{"compound": "Pd3Pt3GeSi2", "space_group": "No. 38", "system": "biaxial ε∥ = +2.4%, (001) plane", "method": "PBEsol", "unit cell dimension a [Å]": 3.571, "unit cell dimension b [Å]": 11.58, "lattice parameter c [Å]": 6.362, "density [g/cm3]": 13.04, "average nearest-neighbor distance [Å]": 2.447, "shortest Pd–neighbor distance in the first coordination shell [Å]": 2.364}
{"compound": "alpha-Sn2P2O7", "space_group": "P21/c", "method": "PBEsol", "unit cell dimension a [Å]": 5.204, "unit cell dimension b [Å]": 9.708, "lattice parameter c [Å]": 7.254, "density [g/cm3]": 4.105, "average nearest-neighbor distance [Å]": 1.640, "angle β between the conventional lattice vectors a and c [deg]": 114.7, "measured": "Sn2P2O7 (amorphous): density = 4.009 g/cm³ (288.6 K)"}